With hybrid DFT (HSE06), we obtain for tetragonal CaPdF$_{4}$ [I4/mcm] an average volume per atom of 13.7 Å³/atom.